{"formula": "Sn3MgO4", "sg": "Amm2", "case": "shear strain of +1.5% between the [010] and [100] directions", "xc": "HSE06", "theoretical minimum vertical band gap [eV]": 2.949}